Calculated properties

Within HSE06, SnAgBr3 in R3c is found to have a computed energy band gap of 3.06 eV.

VPaO5 in Pnma was studied in HSE06 with spin-orbit coupling, where its computed energy band gap equals 4.29 eV.

Bi2O3 in Fd-3m (non-spin-polarized) was studied in HSE06, where its computed energy band gap equals 4.08 eV. In experiments on Bi2O3 (phase not stated), the band gap is 2.8 eV (n-type electrode).

Sn4Au4Th3 in I-42m was studied in HSE06, where its computed energy band gap equals 0.34 eV.

Within r2SCAN, CuPt2Sr3 in Pnma is found to have a computed energy band gap of 0.00 eV.

Within r²SCAN+rVV10, WMg3N4 in Pnma is found to have a computed energy band gap of 3.70 eV.

Zr3Y2C2N3 in I4/mmm was studied in r2SCAN, where its computed energy band gap equals 0.00 eV.

Within HSE06, Sr16PoTe15O64 in P2 is found to have a computed energy band gap of 3.33 eV.